Simulation summary

Al2SiGeP2 in Cm / MACE-MPA-0 (machine-learned potential) / mixing enthalpy with respect to R3m AlSiP and R3m AlGeP 9.049 meV atom⁻¹